Computed values

Formula; Space group; Functional; Remark; Conduction-band effective mass [m_e]
Ba₂BiO₆Sc; R-3; r2SCAN; doubtful; 0.54
F₆LuRh; R-3; rev-vdW-DF2; doubtful; 2.10
Sn2BO3Br; P321; PBEsol; doubtful; 0.89
Cd₈SeTe₇; P-4m2; TASK; -; 0.13